Simulation summary

Task: estimate the r2SCAN meta-GGA result for Cu₆Pd₂Ge (C2/m, #12).
Answer: nearest neighbours (Cu–Cu) 2.41 Å, nearest neighbours (Cu–Ge) 2.43 Å and nearest neighbours (Pd–Ge) 2.50 Å